PET-OMat-S (machine-learned potential) run on intermetallic Hf4RhIn (space group P4/mmm) (remark: without LO-TO splitting) finished: top optical phonon = 161 cm⁻¹
HSE run on nickel zinc arsenide (NiZnAs) (space group F-43m), neutral Ni-on-As antisite (Ni_As), supercell size: 24 atoms, reference: pure elements (remark: doubtful: it includes the strain energy of another functional's geometry) finished: defect formation energy = 2.04 eV
r²SCAN run on V8Co (space group I4/mmm) finished: lattice constant a = 8.785 Å, lattice constant c = 2.979 Å, density = 6.739 g/cm³, mean distance to the nearest neighbour = 2.534 Å, shortest distance between two atoms = 2.532 Å
GGA-PBEsol run on intermetallic Mg2PdAl (space group P63/mmc) finished: density of states within about 0.2 eV of the Fermi level = 0.322 states/eV per atom
HSE run on LaAgOSe (101) (space group P4/nmm), film 11.2 angstroms in thickness finished: surface energy = 0.72 J/m²
GGA-PBEsol run on intermetallic TiNbWAl5 (space group P4/mmm), Ta on the W site (Ta_W), site fraction 1/4 finished: substitution energy = -0.95 eV
HSE run on Mg3S2Se (010) (space group Immm), film 7.9 angstroms in thickness finished: ionization potential = 5.54 eV
GGA-PBEsol run on chalcopyrite CuBSe2, Ir on the Cu site (Ir_Cu), site fraction 1/8 finished: substitution energy = 2.51 eV